Simulation summary

PBEsol run on Σ3 (77-8)/(-1-14) [1-10] asymmetric tilt GB in bcc Mo (remark: not checked against measurements) finished: work of separation = 5.90 J m-2
PBEsol run on Σ25 (430)[001] symmetric tilt grain boundary in diamond-cubic Si (remark: not checked against measurements; may depend on the cell's size) finished: work of separation = 2.55 J m-2
PBEsol run on Σ73 (661)[1-10] symmetric tilt grain boundary in fcc Cu (remark: not checked against measurements) finished: work of separation = 3.18 J m-2
RPBE run on bcc-W(110)/C/bcc-W(110) with an interfacial C areal density of 7 nm⁻², listed from the bottom up, close-packed rows parallel (remark: the same calculation in r2SCAN missed its lab check; an idealized interface) finished: work of separation at the weakest cut = 4.67 J m-2
r²SCAN run on Rh/Rh via interface, fcc (111) on both sides, with 7.1 Si atoms/nm² at the interface, listed from the bottom up, close-packed rows parallel, the two leads aligned (remark: this method missed its lab check; an idealized interface; the parted faces rebuild; it has moments that may be an artifact) finished: work of separation at the weakest cut = 3.95 J m-2
r²SCAN run on (32-52) twin boundary in WC-type TaN (remark: not checked against measurements) finished: work of separation = 4.11 J m-2
RPBE run on two CsCl-type RhAl(110) electrodes joined by 8 Cl atoms per nm², listed from the bottom up, close-packed rows parallel (remark: the same calculation in r2SCAN missed its lab check; an idealized interface; a small or negative work is unsure) finished: work of separation at the weakest cut = -0.10 J m-2
PBEsol run on (112) symmetric tilt grain boundary with tilt axis [1-10] in C11b WSi2 (remark: not checked against measurements) finished: work of separation = 3.80 J m-2
RPBE run on O-intercalated hcp Ru(10-10) / hcp Ru(10-10) junction at 6.9 O atoms per nm², listed from the bottom up, close-packed rows parallel (remark: the same calculation in r2SCAN missed its lab check; an idealized interface; the parted faces rebuild) finished: work of separation at the weakest cut = 3.07 J m-2
r²SCAN run on Σ53 (6-41)[11-2] symmetric tilt grain boundary in bcc Ta (remark: not checked against measurements; may depend on the cell's size) finished: work of separation = 4.10 J m-2
RPBE run on Σ7 (21-30)[0001] symmetric tilt grain boundary in hcp Re (remark: not checked against measurements; the work of separation may be too high; may not be converged; the cut leaves faces that lie above the crystal's plain ones) finished: work of separation = 4.75 J m-2
r²SCAN run on Σ35 (513)[11-2] symmetric tilt grain boundary in fluorite CoSi2 (remark: not checked against measurements; may include another fault beside the boundary; a lower structure may exist) finished: work of separation = 3.05 J m-2
PBEsol run on Au (fcc) Σ=3 asymmetric tilt boundary, GB planes (771)/(113), rotation axis [1-10] (remark: not checked against measurements) finished: work of separation = 2.11 J m-2
RPBE run on Ir/Ir via interface, fcc (111) on both sides, with 6.9 C atoms/nm² at the interface, listed from the bottom up, close-packed rows parallel, the two leads aligned (remark: the same calculation in r2SCAN missed its lab check; an idealized interface) finished: work of separation at the weakest cut = 2.69 J m-2
RPBE run on Al (fcc) Σ=3 asymmetric tilt boundary, GB planes (552)/(112), rotation axis [1-10] (remark: not checked against measurements) finished: work of separation = 1.56 J m-2
PBEsol run on (22-43) twin boundary in WC-type MoP (remark: not checked against measurements) finished: work of separation = 3.19 J m-2
RPBE run on (411) twin boundary in θ-CuAl2 (remark: not checked against measurements) finished: work of separation = 1.81 J m-2
RPBE run on Σ19 symmetric tilt boundary with boundary plane (116) and tilt axis [1-10] in CsCl-type RuAl (remark: not checked against measurements; may not be converged) finished: work of separation = 3.27 J m-2
PBEsol run on Fe (bcc) Sigma 13 (510)[001] STGB (remark: not checked against measurements) finished: work of separation = 4.67 J m-2